First-principles data

Crystal; Space group; Case; Theory; Remark; Result
CrHfCN; Cm; Mn_Cr center, 1/8 substitution; HISS; doubtful; net spin magnetization integrated over the cell 1 μB
thortveitite-type scandium disilicate; -; Nb_Si center, 1/8 substitution; r²SCAN; -; "net spin magnetization integrated over the cell 1 μB; largest single-site spin moment (m_max) 0.415 μB"
ilmenite-type cadmium metastannate; -; Gd_Cd center, 1/8 substitution; HSE06; doubtful; "net spin magnetization integrated over the cell 7 μB; largest single-site spin moment (m_max) 6.854 μB"
ferroelectric orthorhombic hafnium oxide; -; Y_Hf center, x_Y = 12.5%; BEEF-vdW; -; "net spin magnetization integrated over the cell 0.999 μB; largest single-site spin moment (m_max) 0.164 μB"
YCuF6; R-3; Cd substituting for Cu, 1 in 4; PBEsol; doubtful: the moment doesn't fit the electron count, so bands are partly filled on this k-mesh; "net spin magnetization integrated over the cell 6.573 μB; largest single-site spin moment (m_max) 1.113 μB"
PtV2Te6; -; neutral Pt-on-V antisite in a sheet, 27-atom cell; HSE06; doubtful; net spin magnetization integrated over the cell 7.035 μB
nickel tungstate (NiWO₄); P2/c; Cl_O center (next to 1 Ni and 2 W), 1/16 substitution; optPBE-vdW; not the ground state; "net spin magnetization integrated over the cell 7 μB; largest single-site spin moment (m_max) 1.464 μB"
La₂NiZnO₆; C2/m; neutral Hᵢ center, 40-atom supercell; MS1; -; "net spin magnetization integrated over the cell 0.999 μB; largest single-site spin moment (m_max) 0.830 μB"
tellurium trioxide (TeO₃); P6₃22; neutral V_Te center, 48-atom supercell; r²SCAN; -; "net spin magnetization integrated over the cell 6 μB; largest single-site spin moment (m_max) 0.814 μB"
pyrite-type SnO2; Pa-3; Mo substituting for Sn, 6.25% Mo; r²SCAN; -; "net spin magnetization integrated over the cell 1.926 μB; largest single-site spin moment (m_max) 1.273 μB"
TaWV₂S₈; Pmm2; Sb_V center (site 1 of 2), 1/4 substitution; TM; doubtful; net spin magnetization integrated over the cell 2.27 μB
aluminum monoxycarbide (Al₂CO); I4̄2d; neutral Hᵢ center, 32-atom supercell; vdW-DF; doubtful; "net spin magnetization integrated over the cell 0.248 μB; largest single-site spin moment (m_max) 0.017 μB"
ThFeH₆; R3̄m; U_Th center, 1/4 substitution; TASK; -; "net spin magnetization integrated over the cell 2 μB; largest single-site spin moment (m_max) 2.107 μB"
Mg₅ZnN₄; Pmmn; Si_N center (6-fold site), 1/16 substitution; PBEsol; -; "net spin magnetization integrated over the cell 1 μB; largest single-site spin moment (m_max) 0.194 μB"
open-framework silicon (Si24); Cmcm; Ag_Si center (site 2 of 3), 1/36 substitution; PBEsol; doubtful; "net spin magnetization integrated over the cell 0.335 μB; largest single-site spin moment (m_max) 0.033 μB"
vanadium pentoxide (V₂O₅); Cc; neutral Vac_O center (site 4 of 5), 28-atom supercell; PBEsol; -; "net spin magnetization integrated over the cell 2 μB; largest single-site spin moment (m_max) 0.391 μB"
spinel nickel germanate; -; Hf_Ni center, 1/8 substitution; r²SCAN; doubtful: the moment doesn't fit the electron count, so bands are partly filled on this k-mesh; "net spin magnetization integrated over the cell 12.29 μB; largest single-site spin moment (m_max) 1.640 μB"
YSc2AlN4; R-3m; neutral Al vacancy, 32-atom cell; PBEsol+SOC; doubtful: the moment doesn't fit the electron count, so bands are partly filled on this k-mesh; "net spin magnetization integrated over the cell 1.623 μB; largest single-site spin moment (m_max) 0.173 μB; largest magnitude of the atomic orbital moment μ_L 0.001 μB"
Rb₂ScInCl₆; R3̄; neutral Clᵢ center, 30-atom supercell; r2SCAN+D3(BJ)-ATM; -; "net spin magnetization integrated over the cell 1 μB; largest single-site spin moment (m_max) 0.296 μB"
cesium octahydrotriborate (CsB₃H₈); Cmcm; neutral V_Cs center, 72-atom supercell; r2SCAN+rVV10; -; "net spin magnetization integrated over the cell 1 μB; largest single-site spin moment (m_max) 0.077 μB"
HfVCo4; F-43m; neutral Co vacancy, 24-atom cell; optB86b-vdW; doubtful; "net spin magnetization integrated over the cell 0.044 μB; largest single-site spin moment (m_max) 0.011 μB"
Cu2HgSiS4; Pmn21; Mo substituting for Hg, 1 in 4; OFR2; -; "net spin magnetization integrated over the cell 2 μB; largest single-site spin moment (m_max) 1.410 μB"
strontium lutetium oxide (SrLu₂O₄); Fddd; K_Sr center, 1/4 substitution; vdW-DF-C09; -; "net spin magnetization integrated over the cell 1 μB; largest single-site spin moment (m_max) 0.129 μB"
In₆Ga₂P₃As₅; P1; neutral Ga_P center (next to 2 Ga and 2 In), 32-atom supercell; HSE06; doubtful; "net spin magnetization integrated over the cell 0.500 μB; largest single-site spin moment (m_max) 0.076 μB"
W₂Se₃Te; P6̄m2; neutral V_W center (site 1 of 3), 36-atom supercell; vdW-DF2; doubtful; "net spin magnetization integrated over the cell 0.178 μB; largest single-site spin moment (m_max) 0.053 μB"
LiCrBr4; -; neutral Cr vacancy in a sheet, 36-atom cell; PBEsol; -; "net spin magnetization integrated over the cell 12 μB; largest single-site spin moment (m_max) 2.766 μB"
Cu₂CdSiS₃Te; Cm; Bi_S center (site 1 of 2), 1/12 substitution; PBEsol+D3(BJ); doubtful; "net spin magnetization integrated over the cell 0.001 μB; largest single-site spin moment (m_max) 0.000 μB"
SrRhO₆I; P312; neutral Fᵢ center, 27-atom supercell; r²SCAN; -; "net spin magnetization integrated over the cell 1 μB; largest single-site spin moment (m_max) 0.198 μB"
Sr₂Bi₂O₅; P2₁/m; Zr_Bi center (site 1 of 2), 1/8 substitution; SOGGA; doubtful; "net spin magnetization integrated over the cell 0.332 μB; largest single-site spin moment (m_max) 0.016 μB"
Ga₂Al₅P₄As₃; R3m; neutral V_Al center (site 1 of 5), 42-atom supercell; r²SCAN; doubtful: the moment doesn't fit the electron count, so bands are partly filled on this k-mesh; "net spin magnetization integrated over the cell 2.872 μB; largest single-site spin moment (m_max) 0.407 μB"
silica (SiO₂); C2/m; As_Si center (site 1 of 3), 1/12 substitution; Hartree-Fock; -; "net spin magnetization integrated over the cell 1 μB; largest single-site spin moment (m_max) 0.266 μB"
MgTe; F-43m; Bi substituting for Mg, 1 in 16; mBJ; -; "net spin magnetization integrated over the cell 1 μB; largest single-site spin moment (m_max) 0.318 μB"